* reactant complex of the gas-phase protolysis Nb((CH3)3CN)(N(CH3)2)3 + (CH3)3CNH2 → Nb((CH3)3CNH)((CH3)3CN)(N(CH3)2)2 + HN(CH3)2, S = 0: PBE0-D3(BJ)//ωB97X-D3(BJ) (remark: not checked against measurements) H − H(separated reactants) at 298 K -33.1 kJ mol⁻¹
* the reactant complex of the gas-phase ligand exchange Cu(dmap)2 + SiH2Cl2 → CuH(dmap) + SiHCl2OCH(CH2N(CH3)2)(CH3), doublet; dmap: 1-dimethylamino-2-propoxide: PW6B95-D3(BJ)//ωB97X-D3(BJ) (remark: not checked against measurements) H − H(separated reactants) at 298 K -69.3 kJ mol⁻¹